DFT results

* wurtzite Al0.75Sc0.25N co-doped with Zn on 8.33% of cation sites and O on 8.33% of anion sites, zero stress, one Al32Sc12Zn4N44O4 special quasirandom structure (SQS): r²SCAN+rVV10 ε11^S (static, ⊥ c) 9.22, low-frequency dielectric constant for E ∥ c, clamped cell 12.61
* clean (10-10) face of AlN, reaction Zn (adatom) + Al (top layer) → Zn (top layer) + Al (adatom) (an adatom's exchange into the top layer), 1.23 nm² surface cell: r²SCAN+rVV10 (remark: not checked against measurements) net energy change on reaction, ΔE 1.57 eV
* gas-phase reaction MoCl5 + SiF(OSiH3)3 → MoCl4F + SiCl(OSiH3)3, second reactant: a molecular model of a fluoride; surface modeled: silica: PW6B95-D3(BJ)//ωB97X-D3(BJ) (remark: not checked against measurements) H(TS) − H(separated reactants) at 298 K on the doublet (S = 1/2) surface 73.7 kJ mol⁻¹
* zb-AlN:Ca,V with Ca on 8.33% and V on 4.17% of cation sites, zero stress, one Al42Ca4V2N48 special quasirandom structure (SQS): r²SCAN+rVV10 (remark: not checked against measurements) energy above the wurtzite phase 104.5 meV per formula unit